Calculations on a single Mo atom adsorbed on the Ir(111) surface at 1/4 ML C coverage with PBEsol (remark: the same calculation in r2SCAN+rVV10 missed its lab check on metal adatoms; the added element's arrangement is assumed) yield an adatom adsorption energy, E_ads = E(slab+atom) − E(slab) − E(atom) of -7.761 eV. Calculations on the Σ3 (111)[1-10] symmetric tilt grain boundary in CsCl-type RuAl (loaded normal to the GB at 0 K, lateral dimensions fixed, 28-site bicrystal, minimum width 4.2 Å, GB spacing 12 Å, 450 eV cutoff, strain relative to the clean bicrystal length, tension positive) with RPBE yield a tensile stress at 15.75% strain of 25.0 GPa and a tensile stress at 16.5% strain of 24.7 GPa. Calculations on the gas-phase ion-pair formation e⁻ + LaCp2H → LaCp2⁺ + H⁻ + e⁻ with PBE0-D3(BJ)//ωB97X-D3(BJ) (remark: not checked against measurements) yield a thermodynamic threshold energy at 0 K of 6.79 eV. With transition-state theory on rev-vdW-DF2//r²SCAN+rVV10, we obtain for the reaction NH3(g) + CH3* → NH2* + CH4(g) (exchange with a surface group; the molecule's H atom bonds to the surface group's C atom, and the rest of the molecule stays on the surface) at a surface In atom on InN (11-20) surface, otherwise clean (H adsorbed on a neighbouring N atom, 1.40 nm² slab cell) (remark: not checked against measurements) a base-10 logarithm of the per-site rate (s⁻¹, per free site) of barrier crossing from the gas at 1 Torr and 400 °C of 0.1, a base-10 logarithm of the per-site rate (s⁻¹, per free site) of barrier crossing from the gas at 1 Torr and 550 °C of 0.4, a base-10 logarithm of the per-site rate (s⁻¹, per free site) of barrier crossing from the gas at 1 Torr and 700 °C of 0.7, a lg(k/s⁻¹), adsorbed state → TS, at 400 °C of 1.3, a lg(k/s⁻¹), adsorbed state → TS, at 550 °C of 3.4 and a lg(k/s⁻¹), adsorbed state → TS, at 700 °C of 4.8. With LDA on r²SCAN+rVV10 geometries, we obtain for a free-standing 6-cation-layer film of hexagonal P-3m1 La2O3 with (0001) faces (Sc-doped, 1 Sc for La per 53 Å² cell, dopants in the topmost cation plane, bare, 2 × 2 lateral supercell, indexing cell 3.9 × 3.9 × 6.1 Å) (remark: not checked against measurements; includes a lasting rearrangement of the host) a solution energy (taking up bixbyite Sc2O3 and giving off hexagonal La2O3) of 0.961 eV per Sc and a change in vacuum-level offset upon doping (face nearer the dopants minus far face) of -1.51 eV. Calculations on a surface Hf atom (bonded to 5 O and 2 F, and to F of the adsorbate; 1.3 Å below the adsorbate-free surface's top heavy atom) beside reacted NF3 (split into NO (with O from the slab, with no bond to the surface) and 3 × F (on Hf)) on fluorinated monoclinic HfO2(001) surface with 7.6 bridging F atoms per nm² (θ = 0.95 nm⁻²) with PBEsol ΔSCF on r²SCAN+rVV10 geometries (remark: its lab check passed, but had no case like this; one of several forms of this termination; the surface is metastable, as it has a lower form; other products may be lower; less sure for a transition metal in a compound) yield a Hf 4f7/2 BE shift from the substrate signal of 0.46 eV. Calculations on B_Ta in a-Ta75Si25 (average over sites) with RPBE on r²SCAN geometries (remark: not checked against measurements; a learned potential made the glass; some hops differ from the host atom's; sites were chosen for an easy hop of the host's atom) yield a dopant–vacancy pair binding energy, adjacent Ta vacancy, positive if attractive of -0.02 eV and an activation energy of the vacancy hop relative to that of Ta itself (difference in barriers minus vacancy binding) of 0.56 eV. With r²SCAN on HSE06 geometries, we obtain for the Si_Y defect in cubic yttrium sesquioxide (charge 0, spin 1/2, on the Y site with 6 O at a mean 2.28 Å, about C1 symmetry, nucleus: Si with 4 O at 1.66 to 1.69 Å, part of the defect, 3.77 Å from the atom with the most spin) (remark: this charge is never the stable one; the isotropic part lacks core polarization) a ²⁹Si a_iso of -25.2 MHz and a ²⁹Si anisotropic hyperfine parameter b (with A∥ = a + 2b) of -0.79 MHz. Calculations on the etch step *SnF2 + HCl(g) → *SnF2-Cl + H (on 1 O) (HCl splitting its H-Cl bond) on fluorinated rutile SnO2(110) (4.7 nm⁻² terminal F, 4.7 nm⁻² bridging F) (Sn site with starting neighbours O 2.02, O 2.02, O 2.03, O 2.03, F 2.08, F 2.08 Å, cell area 1.29 nm²) with transition-state theory on rev-vdW-DF2//r²SCAN+rVV10 (remark: not checked against measurements; may be too low, as electrons may enter the slab's coarsely sampled conduction band; sensitive to the slab's thickness) yield a log₁₀[k(25 °C)/s⁻¹] for reaction from the adsorbed complex of -11.3, a log₁₀[k(250 °C)/s⁻¹] for reaction from the adsorbed complex of -2.0 and a log₁₀[k(600 °C)/s⁻¹] for reaction from the adsorbed complex of 2.9. Calculations on the Pt_C defect in diamond (carbon) (spin state with total moment 3 μB for defect charge -1 and 2 μB for defect charge -2) with HISS + one-dimensional multiphonon theory with HSE06 coupling (remark: from an extrapolated curve; such values missed their lab check badly, and real capture can be far faster) yield a direct nonradiative multiphonon electron capture cross section at T = 300 K, initial charge state -1 of 1.5e-18 cm². Calculations on an In atom (bonded to 6 O at 2.09 to 2.26 Å) in non-crystalline In-Ga oxide of metal composition In:Ga = 1:2 (defect-free quenched configuration #6) with r²SCAN (remark: such values missed their lab check, which had only other elements; a learned potential made the glass) yield a ¹¹⁵In NQCC (C_Q) of 153 MHz and a quadrupolar asymmetry of 0.29. Calculations on an O atom (neighbours Zn at 2.05 Å (which has 4 O), Zn at 2.07 Å (4 O), Zn at 2.07 Å (5 O), In at 2.16 Å (5 O)) in amorphous In-Zn oxide (In:Zn = 1:2) (defect-free, quenched sample 6) with r²SCAN ΔSCF (remark: not checked against measurements; a learned potential made the glass) yield an O 1s core-level binding energy shift relative to the O average in the defect-free film of -0.26 eV. With r²SCAN+rVV10, we obtain for gold (111) surface, bare before adsorption, with 4.6 × 10¹⁴ O atoms/cm² adsorbed (0.87 nm² surface cell) (remark: a rebuilt layer, which a real surface needn't reach) a ⟨q_Bader⟩, added O, CN_Au = 3 of -0.79 e and a mean O-Au bond length for added O bonded to 3 Au of 2.081 Å. Calculations on a Cl atom (in Cl2HHfO; bonded to Hf; accepting an H bond from O; one of 2 alike) of the adsorbed product of the step O-HfCl3* + H2O → O-HfCl2(OH)* + HCl (earlier: HfCl4 binds at O-H and loses Cl as HCl) on InGaZnO4 (amorphous, 6.9 surface OH per nm²) (θ = 0.86 nm⁻²) with HSE06 ΔSCF on r²SCAN+rVV10 geometries (remark: not checked against measurements; one small patch, and a learned potential made the glass; the surface is metastable, as it has a lower form; the product may have lower forms) yield a Cl 2p3/2 core-level shift (CLS) from the line of Cl bound to Hf in gas-phase HfCl4 of -3.58 eV. Calculations on an ordered monolayer of the thiol C4H10S (R-SH → RS* + ½ H2, R = butyl) on clean aluminum (111) surface with rev-vdW-DF2 (remark: this kind of calculation missed its lab check) yield a surface coverage that minimizes the energy per molecule (out of 3.63, 4.15 and 4.84) of 3.63 molecules/nm². With PBEsol, we obtain for wurtzite-phase Al0.75Sc0.25N in which 4.17% of the anions are replaced by carbon and 4.17% by oxygen (fully relaxed, single Al36Sc12C2N44O2 SQS) (remark: the same calculation in HSE06 missed its lab check) a calculated E_gap (counting any defect levels) of 2.53 eV. With r²SCAN, we obtain for the fcc Cu Σ27(115)[1-10] symmetric tilt grain boundary with a solute Pd atom (areal solute density 1/1.00 nm⁻²) (remark: this method missed its lab check) an E_seg,min (from a bulk Cu substitutional site, negative if bound) of -0.31 eV. With HSE06 ΔSCF on r²SCAN geometries, we obtain for the Ca_Al–F_O center in alpha-aluminum(III) oxide (#167) (charge -2, atom: F with 2 Al at 1.79 to 2.02 Å, 1 Ca at 2.18 Å and 4 O at 2.19 to 2.33 Å, part of the defect) (remark: such values missed their lab check, which had only other elements) a F 1s BE shift referenced to the fluorine-on-oxygen defect with charge +1 of -4.28 eV. With ωB97X-D3(BJ), we obtain for gaseous Zr(NHMe)(NMe2)3⁺ (doublet, cation of: tris(dimethylamido)(methylamido)zirconium) a zero-point energy of 8.156 eV. With HSE06 on r²SCAN geometries, we obtain for an O atom (bonded to 4 In; 3.54 Å from the defect) at an O vacancy with one H 2.8 Å away (charge -1; as H on metal; the missing O was bonded to 4 In; the metals nearest to the vacant site are In at 1.8 Å, In at 2.1 Å, In at 2.1 Å, In at 2.6 Å and In at 3.7 Å) in In2O3 in the amorphous state (remark: such values missed their lab check; a learned potential made the glass; it may ionize in a larger cell; metals trap two of the electrons, and in HSE06 such forms are almost never as stable as charge +1) a ¹⁷O quadrupole coupling C_Q (eQV_zz/h) of 2.58 MHz. Calculations on a Zn atom (bonded to 5 O; to 4 O without the defect; 3.63 Å from the defect) at an O vacancy with one H 2.5 Å away (charge -1; as H on metal; the missing O was bonded to 2 In and 2 Zn; the metals nearest to the vacant site are In at 1.6 Å, In at 1.9 Å, In at 2.5 Å, Zn at 2.5 Å and Zn at 2.8 Å) in amorphous In-Ga-Zn oxide (In:Ga:Zn = 5:1:6) with HSE06 on r²SCAN geometries (remark: such values missed their lab check; a learned potential made the glass; it may ionize in a larger cell; metals trap two of the electrons, and in HSE06 such forms are almost never as stable as charge +1; includes a lasting rearrangement of the glass; the sign means little, as η is near 1) yield an electric quadrupole interaction constant C_Q(⁶⁷Zn) of -13.5 MHz. Calculations on monoclinic (P21/c) HfO2 with N on 3.12% of the anion sites and H on 3.12% of the anion sites (stress-free, Hf32O60N2H2 cell) with HSE06 on r²SCAN+rVV10 geometries (remark: not checked against measurements) yield a calculated E_gap (counting any defect levels) of 5.27 eV. With r²SCAN, we obtain for W interstitial in a-TiO2 (q = +6, EF = Eg/2 above the VBM, average of the lowest-energy sites of all cells) (remark: not checked against measurements; a learned potential made the glass) a solution energy with respect to elemental bulk W of -5.95 eV and an E_sol (ref. free W atom) of -13.88 eV. Calculations on the Al_Hf–Sc_Hf center in ordered Hf0.5Zr0.5O2 (#7) (polar orthorhombic phase, Hf and Zr in alternate (001) planes, charge -1, spin 1/2, about C1 symmetry, nucleus: Hf with 7 O at 2.05 to 2.25 Å, 3.65 Å from the atom with the most spin) with r²SCAN on HSE06 geometries (remark: this charge is never the stable one; the isotropic part lacks core polarization) yield a ¹⁷⁷Hf isotropic hyperfine parameter a_iso of -8.04 MHz and an axial part (A∥ − A_iso)/2 of the ¹⁷⁷Hf hyperfine tensor of 0.24 MHz.